Simulation summary

1. Lu1 Se8 V2 Y1 in I-4, (001) biaxial strain, ε = +0.75%: BLYP computed band gap 0.19 eV
2. ZrMo2O8 in C2/m, +1.12% shear strain between [100] and [010]: HSE06+D3(BJ) computed band gap 4.71 eV
3. GeSb in Fm-3m: DFT-HSE06 computed band gap 0.00 eV
4. gray As in R-3m, -3% uniaxial strain along [11-20], other dimensions held: HSE06+D3(BJ) computed band gap 0.00 eV; vs experiment: unstrained As (amorphous): band gap 1.18 eV (300 K)